compound	space group	system	theory	remark	result
Y2TeSe	P4mm	(110) surface, 14.5 Å film	WC	-	electronic DOS in a window of about ±0.2 eV centered on the Fermi energy 0.522 states/eV per atom
PdPt5Cu4	P2/m	-	EAM (force field)	-	isotropic shear modulus μ (Hill approximation) 53.23 GPa; Hill Young's modulus E_H 145.7 GPa; highest phonon frequency at q = 0 for the cell used in the calculation 249.2 cm^-1; Pt3Cu2–Pd3Cu2 mixing energy (R-3m endmembers as reference) -1.434 meV per atom; Poisson's ratio (Voigt–Reuss–Hill average) 0.368; longitudinal wave speed c_L in a polycrystal 3.962 km/s
ScY3La2Te6	P-1	-	HSE12s	-	electronic DOS in a window of about ±0.4 eV centered on the Fermi energy 0.555 states/eV per atom
WMo2Si6	Fmmm	(001) surface, 13.6 Å film	DFT (PBEsol)	-	electronic DOS in a window of about ±0.2 eV centered on the Fermi energy 0.369 states/eV per atom
Al3Ru2	I4/mmm	Pb_Ru, 1 of 18 replaced	GAM	doubtful: it includes the strain energy of another functional's geometry	substitution energy E_sub 3.88 eV
PdRb2H2	I4/mmm	(001) surface plane, thickness t = 6.3 Å	r²SCAN+rVV10+SOC	-	ionization energy 1.84 eV
InAu2PdCo	P3m1	V_In^×, 30-atom simulation cell, with respect to the elemental phases	DFT (PBEsol)	-	energy of formation 2.28 eV
NiPd2CoFe3Mn	C2/m	-	MACE-MPA-0 (machine-learned potential)	doubtful: the cell and its end members may not have kept one structure	Fe4CoPd2Ni–Mn4CoPd2Ni mixing energy (I4/mmm endmembers as reference) 16.90 meV per atom
Mo2ZrN3	P63/mcm	V_N^×, 36-atom simulation cell, with respect to the elemental phases	WC	doubtful: it includes the strain energy of another functional's geometry	energy of formation 3.45 eV
Si2CN4	Pc	Te_N (3-fold site), 1 of 16 replaced	DFT (PBEsol)	doubtful	theoretical maximum bandgap in the neighbourhood of the Fermi energy 1.592 eV
Ga3ZnTi12	P4/mmm	-	SOGGA	-	electronic DOS in a window of about ±0.4 eV centered on the Fermi energy 1.152 states/eV per atom
GaCu2Zr	Fm-3m	-	SevenNet-0 (machine-learned potential)	without LO-TO splitting	highest-frequency Γ mode without LO–TO splitting 175 cm^-1